Computed values

Within DD-PBE0 on HSE06 geometries, a zinc-for-silicon substitution in 3C-SiC in F-43m, #216 (3C polytype, charge 0, spin 1, about C3v symmetry, nucleus: C with 3 Si at 1.85 to 1.87 Å and 1 Zn at 2.09 Å, with the most spin, mean of 3 alike) is found to have a carbon-13 contact hyperfine coupling of 17.7 MHz, a ¹³C anisotropic hyperfine parameter b (A∥ = a + 2b) of 17.1 MHz and a net spin within the atom's Voronoi cell of 0.374 electrons. Within DD-PBE0 on HSE06 geometries, the complex formed by a substitutional oxygen dopant and a substitutional aluminum dopant in cubic C in Fd-3m, #227 (charge -2, spin 1/2, about C1 symmetry, nucleus: C with 4 C at 1.48 to 1.56 Å, 1.48 Å from the atom with the most spin) is found to have a carbon-13 contact hyperfine coupling of -22.1 MHz, a ¹³C anisotropic hyperfine parameter b (A∥ = a + 2b) of 1.62 MHz and a net spin within the atom's Voronoi cell of 0.004 electrons.